First-principles data

1. ordered Na₀.₅Li₀.₅GaSe₂ [#20]: DFT-PBEsol distance from Li to its farthest first-shell neighbor 2.645 Å
2. CHf₆N₅ [#12]: PET-OMAD-S (machine-learned potential) cell volume per atom 12 Å³/atom